Relaxed structures from a DFT study of W on Si's site at the C core of the basal 90° Shockley partial in SiC (P63mc)

They can include metastable forms and reference structures, such as a clean host or a free molecule. Learned potentials proposed many of the starting structures, and made any amorphous part.

The defect in the dipole's cell (C448Si447W, charge +1, net moment 1 μB), relaxed in r2SCAN:
896
Lattice="19.5304 -20.1947 -1.4829 17.7455 20.1947 1.5496 0 0 12.3107" pbc="T T T"
C 7.039 -2.945 -0.054
Si 5.346 -2.246 -0.076
C 19.102 -17.97 -0.025
Si 20.898 -17.344 -0.021
C 20.983 -15.451 -0.001
C 15.689 -15.425 -0.01
Si 17.462 -14.802 -0.003
Si 22.773 -14.824 0.007
C 17.5 -12.909 0.017
C 22.815 -12.92 0.028
Si 15.737 -12.279 0.016
Si 21.041 -12.286 0.025
Si 26.386 -12.308 0.047
C 10.429 -10.416 0.023
C 15.738 -10.399 0.032
C 21.053 -10.391 0.041
Si 13.965 -9.785 0.031
Si 19.273 -9.761 0.04
C 8.65 -7.95 0.009
C 13.944 -7.905 0.047
Si 10.423 -7.362 0.036
C 31.813 -5.316 0.029
Si 6.947 -4.835 -0.018
Si 28.18 -4.573 0.036
C 33.736 -2.811 -0.001
C 28.17 -2.6 0.002
Si 31.967 -2.149 -0.019
C 26.399 -10.394 0.053
Si 24.619 -9.745 0.051
C 19.252 -7.864 0.057
C 24.616 -7.829 0.064
C 29.974 -7.823 0.051
Si 15.701 -7.266 0.054
Si 21.024 -7.231 0.064
Si 26.4 -7.175 0.066
C 10.42 -5.507 0.053
C 15.651 -5.382 0.074
C 20.97 -5.339 0.083
C 26.384 -5.255 0.08
Si 12.162 -4.849 0.066
Si 17.399 -4.732 0.081
Si 22.74 -4.692 0.092
C 12.128 -2.971 0.092
C 17.285 -2.838 0.102
C 22.622 -2.799 0.121
Si 10.37 -2.494 0.071
Si 15.494 -2.228 0.106
Si 20.796 -2.187 0.112
Si 26.226 -2.074 0.131
C 10.33 -0.642 0.136
C 15.268 -0.34 0.13
C 20.576 -0.304 0.131
Si 18.773 0.322 0.118
Si 13.449 0.264 0.154
Si 24.047 0.37 0.191
C 25.841 -0.219 0.298
C 29.621 -0.195 1.304
C 8.197 -0.479 1.385
C 2.926 -0.317 1.43
Si 4.747 0.295 1.401
Si 31.411 0.386 1.428
Si 18.243 -17.333 1.515
C 23.655 -15.469 1.543
C 18.328 -15.442 1.534
Si 14.832 -14.778 1.531
Si 20.109 -14.812 1.541
Si 7.77 -7.347 1.542
C 7.787 -5.484 1.53
C 4.441 -2.871 1.468
C 30.999 -2.758 1.532
Si 7.892 -2.348 1.493
Si 2.712 -2.213 1.467
Si 34.669 -2.185 1.532
Si 29.209 -2.05 1.501
C 34.88 -0.291 1.495
Si 36.681 0.333 1.51
C 4.936 2.185 1.452
C 31.586 2.274 1.501
Si 6.768 2.775 1.462
Si 33.359 2.881 1.517
Si 28.166 3.02 1.526
C 6.818 4.679 1.503
C 28.178 4.869 1.541
Si 8.619 5.299 1.55
Si 29.948 5.449 1.54
C 12.206 9.779 1.549
Si 10.43 10.443 1.542
C 15.801 12.311 1.532
C 21.104 12.288 1.54
Si 17.586 12.933 1.531
Si 22.876 12.893 1.542
Si 12.243 12.977 1.529
C 17.646 14.825 1.513
C 22.919 14.776 1.523
Si 14.099 15.486 1.507
Si 19.436 15.453 1.511
C 19.557 17.35 1.485
Si 17.811 17.996 1.481
C 14.857 -12.895 1.551
C 20.152 -12.913 1.56
C 25.488 -12.941 1.58
Si 13.092 -12.275 1.551
Si 18.383 -12.284 1.559
Si 23.71 -12.291 1.572
C 13.089 -10.407 1.567
C 18.39 -10.395 1.575
C 23.725 -10.387 1.585
Si 11.314 -9.81 1.565
Si 16.615 -9.768 1.575
Si 21.942 -9.753 1.584
Si 27.291 -9.743 1.595
C 11.304 -7.946 1.575
C 16.591 -7.878 1.592
C 21.929 -7.85 1.6
C 27.297 -7.817 1.601
Si 13.058 -7.308 1.589
Si 18.355 -7.245 1.598
Si 23.708 -7.208 1.606
Si 29.08 -7.167 1.589
C 13.025 -5.433 1.613
C 18.298 -5.357 1.618
C 23.666 -5.309 1.625
C 29.093 -5.234 1.577
Si 9.546 -4.91 1.59
Si 14.762 -4.765 1.617
Si 20.057 -4.715 1.625
Si 30.925 -4.658 1.565
Si 25.447 -4.644 1.629
C 9.572 -3.053 1.625
C 14.66 -2.873 1.642
C 19.936 -2.821 1.648
Si 18.13 -2.204 1.645
C 10.441 2.155 1.592
C 15.936 2.199 1.634
C 21.249 2.23 1.639
C 26.43 2.39 1.637
Si 12.328 2.775 1.62
Si 17.704 2.837 1.629
Si 22.988 2.877 1.641
C 12.227 4.668 1.59
C 17.614 4.725 1.604
C 22.921 4.761 1.608
Si 14.024 5.332 1.593
Si 19.381 5.366 1.603
Si 24.664 5.431 1.595
C 8.636 7.223 1.55
C 13.989 7.238 1.573
C 19.339 7.258 1.582
C 24.643 7.302 1.578
C 29.954 7.319 1.559
Si 12.204 7.869 1.564
Si 17.559 7.881 1.576
Si 22.869 7.895 1.58
Si 28.18 7.92 1.563
C 17.551 9.772 1.557
C 22.857 9.768 1.565
Si 15.778 10.409 1.551
Si 21.091 10.4 1.558
Si 26.398 10.379 1.567
C 25.352 -2.745 1.666
Si 12.881 -2.293 1.652
Si 23.488 -2.156 1.665
C 12.549 -0.422 1.71
C 17.919 -0.318 1.658
C 23.219 -0.278 1.716
Si 16.108 0.306 1.664
Si 21.42 0.339 1.674
W 10.417 0.183 1.821
Si 26.624 0.545 1.88
Si 28.832 0.548 2.807
Si 7.346 0.224 2.891
C 7.006 -2.983 3.017
Si 5.317 -2.258 3.008
C 5.537 -0.356 2.953
C 32.238 -0.263 2.981
Si 2.064 0.321 2.979
Si 34.035 0.349 3.028
C 7.64 2.117 3.021
C 2.237 2.213 2.998
C 29.008 2.395 3.043
Si 4.047 2.83 2.999
Si 30.767 2.943 3.047
Si 5.924 5.34 3.044
C 14.977 14.842 3.049
Si 16.779 15.466 3.047
C 16.896 17.364 3.024
C 19.102 -17.971 3.054
Si 20.897 -17.345 3.059
C 20.983 -15.451 3.077
C 15.689 -15.426 3.067
Si 17.462 -14.803 3.075
Si 22.772 -14.824 3.086
C 17.5 -12.909 3.094
C 22.815 -12.919 3.106
Si 15.737 -12.279 3.093
Si 21.04 -12.285 3.103
Si 26.385 -12.308 3.126
C 10.429 -10.416 3.101
C 15.737 -10.399 3.11
C 21.053 -10.391 3.119
C 26.399 -10.393 3.131
Si 13.965 -9.784 3.109
Si 19.273 -9.761 3.118
Si 24.618 -9.744 3.128
C 8.648 -7.949 3.086
C 13.944 -7.905 3.126
C 19.252 -7.864 3.134
C 24.616 -7.829 3.142
C 29.974 -7.823 3.129
Si 10.42 -7.357 3.111
Si 15.7 -7.265 3.133
Si 21.024 -7.231 3.141
Si 26.4 -7.175 3.143
C 10.41 -5.5 3.131
C 31.814 -5.316 3.107
Si 6.932 -4.854 3.056
Si 28.18 -4.573 3.114
C 33.737 -2.811 3.076
C 28.17 -2.6 3.079
Si 31.968 -2.149 3.058
C 34.205 2.239 3.054
C 9.516 4.636 3.112
C 14.931 4.706 3.138
C 20.275 4.738 3.146
C 25.545 4.832 3.135
C 30.812 4.816 3.074
Si 11.316 5.301 3.125
Si 16.71 5.353 3.137
Si 22.031 5.382 3.143
Si 27.3 5.466 3.091
C 11.308 7.22 3.104
C 16.67 7.251 3.117
C 21.996 7.269 3.121
C 27.295 7.327 3.1
Si 9.529 7.871 3.091
Si 14.885 7.874 3.11
Si 20.22 7.885 3.117
Si 25.52 7.913 3.113
C 9.537 9.791 3.082
C 14.882 9.772 3.091
C 20.208 9.769 3.099
C 25.512 9.775 3.107
Si 13.106 10.419 3.085
Si 18.439 10.405 3.093
Si 23.739 10.388 3.101
C 13.127 12.33 3.07
C 18.459 12.301 3.074
C 23.743 12.264 3.085
Si 14.921 12.946 3.067
Si 20.236 12.92 3.074
C 20.292 14.81 3.054
Si 22.072 15.425 3.054
C 15.648 -5.379 3.155
C 20.97 -5.339 3.16
C 26.384 -5.255 3.157
Si 12.142 -4.828 3.153
Si 17.396 -4.731 3.16
Si 22.74 -4.692 3.169
C 12.077 -2.935 3.192
C 17.276 -2.836 3.18
C 22.622 -2.799 3.198
Si 10.308 -2.43 3.22
Si 15.481 -2.225 3.184
Si 20.796 -2.187 3.189
Si 26.226 -2.074 3.208
C 15.231 -0.337 3.201
C 20.576 -0.303 3.208
Si 13.385 0.267 3.244
Si 18.771 0.323 3.193
C 13.229 2.163 3.174
C 18.605 2.215 3.171
C 23.867 2.261 3.186
Si 9.485 2.721 3.164
Si 15.019 2.815 3.166
Si 20.359 2.852 3.172
Si 25.57 2.971 3.173
Si 24.048 0.37 3.268
C 25.842 -0.219 3.376
C 9.697 -0.583 3.621
C 8.224 -0.586 4.279
C 29.621 -0.194 4.382
C 2.901 -0.318 4.524
Si 4.706 0.298 4.502
Si 31.411 0.386 4.506
C 4.917 2.188 4.54
C 18.003 19.891 4.533
Si 18.243 -17.333 4.594
C 23.652 -15.467 4.625
C 18.328 -15.442 4.612
Si 14.832 -14.778 4.609
Si 20.108 -14.812 4.619
C 14.857 -12.895 4.629
C 20.151 -12.913 4.638
Si 13.091 -12.275 4.629
Si 18.383 -12.284 4.637
C 13.088 -10.407 4.644
Si 11.314 -9.809 4.641
C 11.302 -7.944 4.65
Si 7.766 -7.354 4.621
C 7.778 -5.495 4.609
Si 30.925 -4.658 4.643
C 4.429 -2.88 4.553
C 31 -2.758 4.61
Si 7.853 -2.418 4.561
Si 2.703 -2.215 4.55
Si 34.669 -2.185 4.61
Si 29.209 -2.05 4.579
C 34.879 -0.292 4.574
Si 36.68 0.333 4.591
C 31.586 2.274 4.579
Si 6.746 2.787 4.557
Si 33.359 2.881 4.594
Si 28.166 3.02 4.603
C 6.81 4.688 4.588
C 28.178 4.869 4.619
Si 8.615 5.3 4.642
Si 29.948 5.449 4.618
C 8.634 7.225 4.63
C 29.954 7.319 4.637
Si 12.204 7.868 4.642
Si 28.18 7.92 4.64
C 12.206 9.779 4.626
C 17.551 9.771 4.634
C 22.857 9.768 4.642
Si 10.43 10.443 4.62
Si 15.777 10.409 4.628
Si 21.089 10.397 4.636
Si 26.398 10.38 4.645
C 15.801 12.31 4.609
C 21.1 12.284 4.617
Si 17.585 12.932 4.609
Si 22.871 12.887 4.62
Si 12.243 12.977 4.606
C 17.645 14.825 4.59
C 22.908 14.764 4.601
Si 14.1 15.486 4.585
Si 19.435 15.452 4.589
C 19.555 17.35 4.562
Si 17.809 17.996 4.559
C 25.486 -12.939 4.66
Si 23.709 -12.29 4.651
C 18.39 -10.395 4.653
C 23.725 -10.387 4.663
Si 16.615 -9.768 4.652
Si 21.942 -9.753 4.662
Si 27.291 -9.742 4.673
C 16.591 -7.878 4.669
C 21.929 -7.85 4.677
C 27.297 -7.816 4.679
Si 13.056 -7.304 4.664
Si 18.355 -7.245 4.675
Si 23.708 -7.208 4.683
Si 29.08 -7.167 4.667
C 13.021 -5.427 4.687
C 18.298 -5.356 4.694
C 23.667 -5.309 4.702
C 29.093 -5.234 4.655
Si 9.541 -4.926 4.678
Si 14.755 -4.757 4.695
Si 20.057 -4.714 4.702
Si 25.447 -4.644 4.707
C 9.543 -3.088 4.739
C 14.647 -2.861 4.721
C 19.935 -2.821 4.724
C 25.352 -2.745 4.744
Si 12.863 -2.268 4.741
Si 18.128 -2.203 4.719
Si 23.489 -2.156 4.741
C 17.913 -0.317 4.729
Si 16.098 0.308 4.734
Si 21.422 0.339 4.75
C 10.495 2.097 4.708
C 15.934 2.2 4.707
C 21.25 2.23 4.716
C 26.43 2.39 4.714
Si 12.299 2.777 4.707
Si 17.702 2.837 4.704
Si 22.988 2.877 4.718
C 12.233 4.674 4.669
C 17.613 4.725 4.681
C 22.921 4.762 4.686
Si 14.021 5.334 4.672
Si 19.38 5.366 4.68
Si 24.664 5.431 4.673
C 13.991 7.24 4.651
C 19.339 7.258 4.659
C 24.643 7.302 4.655
Si 17.559 7.881 4.653
Si 22.869 7.895 4.657
C 12.537 -0.381 4.811
C 23.22 -0.278 4.793
Si 10.672 0.203 4.976
Si 26.624 0.545 4.958
Si 7.449 0.204 5.887
Si 28.833 0.548 5.885
C 5.596 -0.361 5.998
C 19.1 -17.97 6.133
Si 20.895 -17.343 6.139
C 15.689 -15.426 6.145
Si 6.928 -4.864 6.139
C 6.997 -2.993 6.105
Si 5.32 -2.258 6.083
Si 31.968 -2.149 6.136
C 32.237 -0.263 6.059
Si 2.056 0.323 6.067
Si 34.035 0.349 6.107
C 7.671 2.106 6.07
C 2.233 2.214 6.081
C 34.205 2.239 6.132
C 29.008 2.395 6.121
Si 4.041 2.833 6.083
Si 30.767 2.942 6.125
Si 5.921 5.343 6.126
C 13.127 12.33 6.148
Si 14.921 12.946 6.145
C 14.977 14.841 6.127
C 20.287 14.807 6.133
Si 22.066 15.418 6.134
Si 16.778 15.466 6.126
C 16.896 17.363 6.103
C 20.981 -15.45 6.157
Si 17.462 -14.802 6.153
Si 22.771 -14.823 6.165
C 17.5 -12.909 6.172
C 22.813 -12.919 6.185
Si 15.736 -12.279 6.171
Si 21.04 -12.285 6.181
Si 26.386 -12.307 6.204
C 10.429 -10.417 6.177
C 15.737 -10.399 6.187
C 21.053 -10.39 6.197
C 26.399 -10.392 6.209
Si 13.965 -9.784 6.186
Si 19.273 -9.761 6.195
Si 24.618 -9.744 6.206
C 8.649 -7.952 6.165
C 13.944 -7.904 6.2
C 19.252 -7.864 6.211
C 24.616 -7.828 6.219
C 29.974 -7.822 6.207
Si 10.422 -7.363 6.19
Si 15.7 -7.263 6.209
Si 21.024 -7.231 6.218
Si 26.4 -7.174 6.221
C 10.415 -5.512 6.211
C 15.648 -5.378 6.229
C 20.971 -5.339 6.237
C 26.384 -5.254 6.235
C 31.814 -5.315 6.185
Si 12.142 -4.826 6.23
Si 17.397 -4.73 6.236
Si 22.74 -4.692 6.246
Si 28.18 -4.573 6.192
C 33.737 -2.811 6.154
C 28.17 -2.6 6.157
C 13.242 2.17 6.25
C 18.606 2.215 6.246
Si 9.53 2.702 6.215
Si 15.021 2.82 6.242
Si 20.359 2.852 6.248
C 9.523 4.631 6.19
C 14.935 4.71 6.215
C 20.276 4.738 6.223
C 25.545 4.832 6.213
C 30.812 4.816 6.152
Si 11.318 5.303 6.202
Si 16.712 5.355 6.215
Si 22.032 5.382 6.22
Si 27.3 5.465 6.168
C 11.309 7.223 6.183
C 16.671 7.252 6.195
C 21.996 7.269 6.199
C 27.295 7.326 6.177
Si 9.53 7.873 6.17
Si 14.886 7.876 6.187
Si 20.22 7.884 6.195
Si 25.52 7.912 6.19
C 9.537 9.792 6.159
C 14.882 9.773 6.169
C 20.208 9.768 6.177
C 25.511 9.774 6.185
Si 13.106 10.42 6.162
Si 18.439 10.404 6.17
Si 23.738 10.385 6.179
C 18.457 12.299 6.151
C 23.739 12.259 6.163
Si 20.233 12.917 6.152
C 12.081 -2.937 6.27
C 17.279 -2.836 6.255
C 22.623 -2.799 6.275
Si 10.318 -2.411 6.302
Si 15.486 -2.222 6.259
Si 20.797 -2.187 6.265
Si 26.226 -2.074 6.286
C 15.249 -0.335 6.279
C 20.578 -0.303 6.282
Si 13.422 0.278 6.317
Si 18.775 0.323 6.265
Si 24.048 0.37 6.346
C 23.866 2.261 6.264
Si 25.57 2.971 6.251
C 25.841 -0.219 6.454
C 9.881 -0.577 6.606
C 8.308 -0.56 7.294
C 29.621 -0.194 7.459
C 4.434 -2.875 7.631
Si 7.889 -2.396 7.617
Si 2.709 -2.213 7.628
C 2.929 -0.317 7.595
Si 4.753 0.295 7.563
Si 31.411 0.386 7.583
C 4.934 2.186 7.611
Si 6.77 2.773 7.618
C 19.552 17.349 7.645
Si 17.807 17.995 7.64
C 17.998 19.891 7.617
Si 18.242 -17.332 7.672
C 23.655 -15.469 7.7
C 18.327 -15.441 7.69
Si 14.832 -14.779 7.687
Si 20.107 -14.811 7.697
C 14.857 -12.896 7.706
C 20.151 -12.912 7.716
C 25.487 -12.942 7.736
Si 13.092 -12.276 7.706
Si 18.382 -12.284 7.714
Si 23.71 -12.291 7.728
C 13.089 -10.409 7.721
C 18.39 -10.395 7.73
C 23.725 -10.387 7.741
Si 11.315 -9.812 7.719
Si 16.615 -9.768 7.729
Si 21.942 -9.753 7.739
Si 27.291 -9.741 7.75
C 11.306 -7.95 7.727
C 16.591 -7.878 7.745
Si 7.767 -7.355 7.7
Si 13.058 -7.306 7.74
Si 29.08 -7.167 7.745
C 7.781 -5.497 7.687
C 29.093 -5.234 7.732
Si 30.925 -4.658 7.72
C 30.999 -2.758 7.688
Si 34.669 -2.185 7.689
Si 29.209 -2.05 7.657
C 34.878 -0.291 7.654
Si 36.679 0.334 7.672
C 31.586 2.274 7.656
Si 33.359 2.881 7.672
Si 28.166 3.02 7.681
C 6.817 4.681 7.66
C 12.238 4.676 7.746
C 28.178 4.868 7.696
Si 8.621 5.298 7.712
Si 14.024 5.337 7.748
Si 29.948 5.449 7.695
C 8.635 7.225 7.707
C 13.993 7.242 7.729
C 19.34 7.259 7.737
C 24.643 7.302 7.733
C 29.954 7.319 7.715
Si 12.206 7.87 7.719
Si 17.561 7.882 7.731
Si 22.869 7.894 7.735
Si 28.18 7.919 7.717
C 12.207 9.781 7.703
C 17.551 9.772 7.712
C 22.856 9.767 7.72
Si 10.43 10.444 7.697
Si 15.777 10.41 7.705
Si 21.088 10.396 7.714
Si 26.398 10.378 7.723
C 15.8 12.311 7.687
C 21.099 12.282 7.695
Si 17.584 12.932 7.687
Si 22.869 12.883 7.698
Si 12.243 12.977 7.684
C 17.644 14.825 7.669
C 22.905 14.759 7.68
Si 14.1 15.486 7.663
Si 19.433 15.451 7.668
C 21.929 -7.85 7.755
C 27.297 -7.815 7.757
Si 18.355 -7.245 7.752
Si 23.708 -7.207 7.761
C 13.025 -5.43 7.761
C 18.299 -5.357 7.77
C 23.666 -5.309 7.78
Si 9.544 -4.927 7.751
Si 14.759 -4.758 7.771
Si 20.058 -4.715 7.779
Si 25.447 -4.644 7.784
C 9.559 -3.095 7.808
C 14.66 -2.863 7.796
C 19.939 -2.822 7.8
C 25.352 -2.745 7.821
Si 12.88 -2.266 7.811
Si 18.135 -2.203 7.794
Si 23.489 -2.156 7.819
C 17.93 -0.317 7.802
Si 16.126 0.31 7.802
Si 21.42 0.339 7.827
C 10.513 2.089 7.783
C 15.943 2.202 7.782
C 21.248 2.23 7.793
C 26.43 2.39 7.792
Si 12.31 2.777 7.78
Si 17.707 2.84 7.78
Si 22.987 2.877 7.796
C 17.616 4.727 7.758
C 22.921 4.762 7.763
Si 19.382 5.367 7.757
Si 24.664 5.431 7.75
C 12.589 -0.377 7.884
C 23.219 -0.278 7.87
Si 10.716 0.191 8.015
Si 26.623 0.545 8.036
Si 7.511 0.211 8.958
Si 28.832 0.548 8.963
C 5.637 -0.357 9.07
C 32.236 -0.263 9.137
Si 2.075 0.322 9.14
C 7.693 2.109 9.143
C 19.102 -17.969 9.209
Si 20.898 -17.343 9.213
C 15.688 -15.425 9.223
C 20.982 -15.45 9.233
Si 17.461 -14.802 9.231
Si 22.773 -14.824 9.24
C 17.5 -12.909 9.25
Si 15.737 -12.279 9.248
C 8.649 -7.952 9.243
Si 6.938 -4.851 9.212
C 7.02 -2.971 9.173
C 33.736 -2.811 9.232
C 28.17 -2.6 9.235
Si 5.338 -2.251 9.155
Si 31.967 -2.149 9.214
Si 34.033 0.349 9.185
C 2.24 2.214 9.156
C 34.204 2.239 9.21
C 29.008 2.395 9.198
Si 4.051 2.829 9.154
Si 30.766 2.942 9.202
C 30.812 4.816 9.229
Si 5.925 5.338 9.198
Si 27.3 5.465 9.246
Si 9.531 7.876 9.244
C 9.537 9.794 9.236
C 14.883 9.775 9.247
Si 13.106 10.42 9.24
Si 18.439 10.405 9.249
C 13.127 12.33 9.226
C 18.458 12.3 9.229
C 23.74 12.259 9.241
Si 14.921 12.946 9.223
Si 20.234 12.918 9.23
C 14.977 14.842 9.205
C 20.289 14.808 9.211
Si 22.068 15.421 9.212
Si 16.778 15.466 9.204
C 16.895 17.363 9.183
C 22.814 -12.92 9.262
Si 21.04 -12.285 9.259
Si 26.386 -12.306 9.28
C 10.429 -10.417 9.256
C 15.738 -10.399 9.264
C 21.053 -10.39 9.274
C 26.399 -10.392 9.286
Si 13.965 -9.785 9.263
Si 19.273 -9.761 9.273
Si 24.618 -9.744 9.284
C 13.946 -7.907 9.276
C 19.252 -7.864 9.289
C 24.616 -7.828 9.297
C 29.974 -7.822 9.285
Si 10.424 -7.368 9.266
Si 15.701 -7.265 9.285
Si 21.024 -7.231 9.296
Si 26.4 -7.174 9.299
C 10.421 -5.519 9.282
C 15.653 -5.381 9.304
C 20.97 -5.339 9.315
C 26.384 -5.254 9.313
C 31.813 -5.316 9.263
Si 12.148 -4.832 9.302
Si 17.401 -4.732 9.312
Si 22.74 -4.692 9.324
Si 28.18 -4.573 9.269
C 12.098 -2.945 9.338
C 17.29 -2.839 9.331
Si 15.504 -2.224 9.331
Si 20.797 -2.188 9.344
C 15.294 -0.336 9.345
Si 18.775 0.322 9.346
C 13.261 2.175 9.324
C 18.605 2.215 9.325
C 23.866 2.26 9.342
Si 9.549 2.709 9.27
Si 15.033 2.826 9.317
Si 20.359 2.852 9.327
Si 25.57 2.97 9.329
C 9.529 4.636 9.263
C 14.94 4.714 9.292
C 20.276 4.738 9.302
C 25.545 4.832 9.29
Si 11.323 5.308 9.274
Si 16.715 5.358 9.292
Si 22.032 5.382 9.298
C 11.311 7.226 9.259
C 16.673 7.254 9.272
C 21.996 7.268 9.277
C 27.295 7.326 9.255
Si 14.888 7.877 9.264
Si 20.221 7.884 9.273
Si 25.52 7.911 9.268
C 20.208 9.768 9.256
C 25.511 9.773 9.263
Si 23.738 10.385 9.257
C 22.622 -2.799 9.353
Si 10.338 -2.418 9.358
Si 26.225 -2.074 9.364
C 20.578 -0.304 9.362
Si 13.495 0.283 9.364
Si 24.047 0.37 9.424
C 25.84 -0.219 9.531
C 9.934 -0.579 9.637
C 8.366 -0.547 10.395
C 29.62 -0.194 10.537
Si 4.78 0.295 10.637
Si 18.243 -17.333 10.749
C 4.447 -2.869 10.706
Si 7.911 -2.382 10.692
Si 2.719 -2.212 10.704
Si 29.209 -2.05 10.734
C 2.946 -0.316 10.671
C 34.879 -0.291 10.729
Si 36.681 0.334 10.745
Si 31.41 0.386 10.661
C 4.942 2.186 10.685
C 31.585 2.274 10.734
Si 6.775 2.77 10.687
C 6.82 4.679 10.734
C 17.646 14.825 10.747
Si 14.099 15.486 10.741
Si 19.436 15.453 10.746
C 19.557 17.351 10.722
Si 17.811 17.996 10.717
C 18.009 19.892 10.693
C 23.656 -15.47 10.776
C 18.328 -15.441 10.767
Si 14.832 -14.778 10.765
Si 20.108 -14.811 10.774
C 14.857 -12.896 10.784
C 20.151 -12.913 10.793
C 25.488 -12.943 10.813
Si 13.092 -12.275 10.784
Si 18.383 -12.284 10.792
Si 23.711 -12.292 10.805
C 13.089 -10.408 10.799
C 18.39 -10.395 10.808
C 23.726 -10.388 10.818
Si 11.315 -9.811 10.798
Si 16.615 -9.769 10.807
Si 21.942 -9.754 10.817
Si 27.291 -9.742 10.828
C 11.305 -7.948 10.807
C 16.591 -7.879 10.823
C 21.929 -7.85 10.833
C 27.297 -7.816 10.834
Si 7.766 -7.352 10.777
Si 13.061 -7.311 10.816
Si 18.355 -7.246 10.831
Si 23.707 -7.208 10.839
Si 29.08 -7.167 10.823
C 7.781 -5.493 10.764
C 13.032 -5.438 10.834
C 18.299 -5.357 10.85
C 29.093 -5.234 10.81
Si 9.547 -4.942 10.816
Si 14.767 -4.764 10.846
Si 30.925 -4.658 10.798
C 30.999 -2.758 10.766
Si 34.669 -2.185 10.765
C 10.539 2.101 10.841
Si 12.327 2.793 10.849
Si 33.359 2.881 10.75
Si 28.166 3.02 10.759
C 12.245 4.684 10.822
C 17.615 4.726 10.837
C 22.921 4.761 10.841
C 28.178 4.869 10.774
Si 8.62 5.307 10.777
Si 14.029 5.341 10.824
Si 19.382 5.366 10.836
Si 24.664 5.431 10.828
Si 29.948 5.449 10.773
C 8.634 7.23 10.781
C 13.994 7.244 10.806
C 19.34 7.259 10.815
C 24.643 7.302 10.811
C 29.954 7.319 10.792
Si 12.207 7.871 10.796
Si 17.56 7.882 10.809
Si 22.869 7.894 10.813
Si 28.18 7.919 10.795
C 12.207 9.781 10.781
C 17.551 9.772 10.791
C 22.857 9.767 10.798
Si 10.43 10.444 10.775
Si 15.778 10.41 10.784
Si 21.09 10.398 10.792
Si 26.398 10.377 10.801
C 15.801 12.311 10.766
C 21.101 12.285 10.773
Si 17.585 12.933 10.765
Si 22.872 12.888 10.775
Si 12.243 12.977 10.762
C 22.912 14.767 10.757
C 23.666 -5.309 10.858
Si 20.058 -4.715 10.858
Si 25.446 -4.644 10.862
C 9.567 -3.116 10.854
C 14.678 -2.869 10.868
C 19.939 -2.822 10.88
C 25.352 -2.745 10.899
Si 12.908 -2.279 10.871
Si 18.134 -2.204 10.875
Si 23.488 -2.156 10.897
C 12.688 -0.382 10.907
C 17.927 -0.318 10.888
C 23.218 -0.278 10.949
Si 10.895 0.224 10.935
Si 16.121 0.307 10.89
Si 21.419 0.338 10.907
C 15.94 2.2 10.865
C 21.248 2.229 10.872
C 26.43 2.39 10.87
Si 17.706 2.838 10.861
Si 22.987 2.877 10.874
Si 26.623 0.545 11.114
Si 28.832 0.548 12.04
Si 7.557 0.213 12.093
C 5.655 -0.354 12.159
C 32.237 -0.263 12.214
Si 2.071 0.323 12.209
C 7.695 2.118 12.221
C 2.241 2.214 12.23
Si 4.052 2.829 12.228
Si 34.035 0.349 12.262
C 34.205 2.239 12.287
C 29.008 2.395 12.276
Si 9.522 2.739 12.299
Si 30.766 2.943 12.28
C 9.525 4.649 12.326
C 30.812 4.816 12.307
Si 5.926 5.337 12.273
Si 11.321 5.309 12.348
Si 27.3 5.466 12.324
C 11.311 7.225 12.337
C 27.295 7.327 12.333
Si 9.53 7.873 12.322
Si 14.887 7.876 12.343
Si 25.52 7.912 12.346
C 9.537 9.792 12.314
C 14.883 9.773 12.326
C 20.209 9.769 12.334
C 25.511 9.774 12.341
Si 13.106 10.42 12.319
Si 18.44 10.405 12.327
Si 23.738 10.386 12.335
C 13.127 12.33 12.303
C 18.46 12.301 12.307
C 23.74 12.261 12.319
Si 14.921 12.946 12.301
Si 20.236 12.92 12.308
C 14.977 14.842 12.283
C 20.294 14.81 12.289
Si 22.075 15.427 12.288
Si 16.779 15.466 12.281
C 16.896 17.364 12.259
C 13.245 2.163 12.408
C 18.605 2.214 12.405
C 23.866 2.261 12.42
Si 15.028 2.818 12.399
Si 20.359 2.852 12.406
Si 25.57 2.97 12.407
C 14.935 4.708 12.371
C 20.275 4.738 12.38
C 25.545 4.832 12.368
Si 16.713 5.355 12.371
Si 22.031 5.382 12.376
C 16.671 7.252 12.35
C 21.996 7.269 12.355
Si 20.221 7.885 12.351
C 18.007 19.892 13.766
